{"formula": "tetragonal BiPd₅Mn", "sg": "P4/mmm, no. 123", "xc": "DFT-r2SCAN", "density of states within about 0.4 eV of the Fermi energy [states/eV per atom]": 0.430, "spin polarization P close to the Fermi level [%]": 9.79, "largest atomic spin magnetic moment [μ_B]": 4.153}
{"formula": "orthorhombic AlVZnO₄", "sg": "Imma, no. 74", "xc": "DFT-HSE06", "density of states within about 0.4 eV of the Fermi energy [states/eV per atom]": 0.000, "largest atomic spin magnetic moment [μ_B]": 1.655}
{"formula": "monoclinic Zr₅Hf₂C₃N₄", "sg": "Cm, no. 8", "case": "neutral N vacancy defect (VN) (site 4 of 4), 42-site supercell", "xc": "DFT-HSE06", "density of states within about 0.4 eV of the Fermi energy [states/eV per atom]": 0.185}
{"formula": "Ti6CN", "sg": "P-31c", "case": "neutral Ti vacancy, 48-atom cell", "xc": "DFT-PBEsol", "density of states within about 0.4 eV of the Fermi energy [states/eV per atom]": 0.969}
{"formula": "tetragonal Bi₂YbO₄I", "sg": "P4/mmm, no. 123", "case": "neutral O vacancy defect (VO), 32-site supercell", "xc": "DFT-PBEsol", "density of states within about 0.4 eV of the Fermi energy [states/eV per atom]": 2.307}
{"formula": "MoSn2", "sg": "I4/mcm", "case": "Ge substituting for Sn, 1 in 16", "xc": "DFT-PBEsol", "density of states within about 0.4 eV of the Fermi energy [states/eV per atom]": 0.490}
{"formula": "trigonal Al₃NiCoIrZr₃", "sg": "P3, no. 143", "xc": "DFT-PBEsol", "density of states within about 0.4 eV of the Fermi energy [states/eV per atom]": 0.552}
{"formula": "Mg2NbRh4In", "sg": "P4/mmm", "xc": "DFT-HSE06", "density of states within about 0.4 eV of the Fermi energy [states/eV per atom]": 0.223}
{"formula": "tetragonal GaCr₄", "sg": "I4/m, no. 87", "case": "vanadium substitutional on Cr, 5% V doping", "xc": "DFT-r2SCAN", "remark": "doubtful: the average over energy may be far from the value at the Fermi level itself, and can even change the other way", "density of states within about 0.4 eV of the Fermi energy [states/eV per atom]": 0.654}
{"formula": "hexagonal AlPtHf", "sg": "P6̄2m, no. 189", "case": "Ag substitutional on Pt (AgPt) (next to 3 Al and 6 Hf), 1 out of 9", "xc": "rMS-RPBEl", "density of states within about 0.4 eV of the Fermi energy [states/eV per atom]": 0.379}
{"formula": "BaPtIn3", "sg": "P4/nmm", "case": "neutral In interstitial, 30-atom cell", "xc": "DFT-r2SCAN", "density of states within about 0.4 eV of the Fermi energy [states/eV per atom]": 0.446}
{"formula": "cubic InRuNb₆", "sg": "Pm3̄, no. 200", "case": "Cu substitutional on Ru (CuRu), 1 out of 4", "xc": "mBEEF", "density of states within about 0.4 eV of the Fermi energy [states/eV per atom]": 0.872}
{"formula": "orthorhombic In₄NiPd", "sg": "Fmmm, no. 69", "case": "neutral Ni self-interstitial (Niᵢ), 24-site supercell", "xc": "DFT-HSE06", "density of states within about 0.4 eV of the Fermi energy [states/eV per atom]": 0.332}
{"formula": "MoIr2Co", "sg": "Cmcm", "case": "neutral Co vacancy, 32-atom cell", "xc": "r2SCAN+rVV10", "remark": "doubtful: a missing or small moment may come from starting with too little spin, or none", "density of states within about 0.4 eV of the Fermi energy [states/eV per atom]": 0.778}
{"formula": "rhombohedral AgCo₇Ta₄", "sg": "R3̄m, no. 166", "xc": "DFT-r2SCAN", "density of states within about 0.4 eV of the Fermi energy [states/eV per atom]": 1.059, "spin polarization P close to the Fermi level [%]": -2.07, "largest atomic spin magnetic moment [μ_B]": 1.641}
{"formula": "monoclinic Au₆TiZr", "sg": "C2/m, no. 12", "xc": "r2SCAN+SOC", "density of states within about 0.4 eV of the Fermi energy [states/eV per atom]": 0.588}
{"formula": "rhombohedral Sc₂PBi", "sg": "R3̄m, no. 166", "case": "La substitutional on Sc (LaSc), 1 out of 14", "xc": "DFT-PBEsol", "density of states within about 0.4 eV of the Fermi energy [states/eV per atom]": 0.555}
{"formula": "monoclinic In₄BN₂As₃", "sg": "Cm, no. 8", "xc": "DFT-HSE06", "density of states within about 0.4 eV of the Fermi energy [states/eV per atom]": 0.101}
{"formula": "monoclinic Zr₈N₇", "sg": "C2/m, no. 12", "case": "O substitutional on N (ON) (site 4 of 4), 1 out of 14", "xc": "DFT-r2SCAN", "density of states within about 0.4 eV of the Fermi energy [states/eV per atom]": 0.357}
{"formula": "tetragonal Hf₂Si", "sg": "I4/mcm, no. 140", "case": "Y substitutional on Hf (YHf), 1 out of 16", "xc": "DFT (LDA)", "density of states within about 0.4 eV of the Fermi energy [states/eV per atom]": 0.569}
{"formula": "tetragonal Au₆LaSi₂", "sg": "P4/mmm, no. 123", "xc": "vdW-DF-C09", "density of states within about 0.4 eV of the Fermi energy [states/eV per atom]": 0.351}
{"formula": "tetragonal BiPu₂Sb", "sg": "P4/mmm, no. 123", "xc": "DFT-r2SCAN", "density of states within about 0.4 eV of the Fermi energy [states/eV per atom]": 1.433, "spin polarization P close to the Fermi level [%]": 91.25, "largest atomic spin magnetic moment [μ_B]": 5.005, "formation energy referenced to the Fm3̄m phases of PuBi and PuSb [meV atom⁻¹]": -16.32}
{"formula": "rhombohedral NbZnF₆", "sg": "R3̄, no. 148", "case": "neutral F self-interstitial (Fᵢ), 32-site supercell", "xc": "DFT-HSE06", "remark": "doubtful: the average over energy may be far from the value at the Fermi level itself, and can even change the other way", "density of states within about 0.4 eV of the Fermi energy [states/eV per atom]": 0.364}
{"formula": "damiaoite (In₂Pt)", "xc": "r2SCAN-L", "density of states within about 0.4 eV of the Fermi energy [states/eV per atom]": 0.415}